Simulation summary

formula  space group  system  functional  remark  result
ordered NiGe0.25Si0.75  R3, rhombohedral  biaxially strained by +3% in the (0001) plane  DFT-PBEsol  doubtful  electronic density of states near the Fermi level (within about 0.2 eV) 0.364 states/eV per atom
CdSnO2  P4mm, tetragonal  -  DFT-PBE  -  harmonic average of the effective mass of holes over crystal directions 0.743 m_0
α-zirconium  P63/mmc, hexagonal  biaxially strained by +1% in the (10-10) plane  MACE-MPA-0 (machine-learned potential)  without LO-TO splitting  maximum zone-center phonon frequency (no LO-TO splitting) 99 cm^-1
GaB5N4P2  Amm2, orthorhombic  -  r2SCAN+D3(BJ)  -  mean atomic volume 12.1 Å^3/atom
ordered Hf0.5Zr0.25Ti0.25O2  Pm, monoclinic  -  DFT-PBEsol  -  E_f -3.39 eV atom⁻¹
HfSn2S4Se2  -  sheet  DFT-PBEsol  doubtful  CBM depth below vacuum 5.82 eV
zinc metatitanate  Pm-3m, cubic  at the lattice parameters of CdTiO3  DFT (r2SCAN)  -  mean NN distance 2.085 angstrom; mean distance between the zinc site and the 12 closest atoms 2.723 angstrom
ordered Na0.5Li0.5FeF3  Amm2, orthorhombic  ferromagnetic configuration  vdW-DF-cx  -  total magnetic moment per atom 0.80 μB per atom
MgCo3O4  P3m1  -  DFT-PBEsol  -  electronic density of states near the Fermi level (within about 0.2 eV) 0.896 states/eV per atom; maximum local spin moment 2.482 μ_B
ordered Mg0.5Zn0.5O  P-4m2, tetragonal  biaxially strained by -3% in the (001) plane  DFT (LDA)  -  cell length a 3.120 angstrom; lattice constant c 4.633 angstrom; crystal density 4.481 g/cc; mean NN distance 1.940 angstrom; shortest Zn–X distance (X in the first shell) 1.950 angstrom; maximum distance from Zn to its first-shell neighbors 1.950 angstrom
IrCo2NiAl4  Pmmm  -2.25% biaxial strain in the (001) plane  DFT-PBEsol  -  mean atomic volume 11.9 Å^3/atom
Zn6CN2Te  Pmn21, orthorhombic  biaxially strained by +1.2% in the (100) plane  DFT-PBE  -  mean atomic volume 20.0 Å^3/atom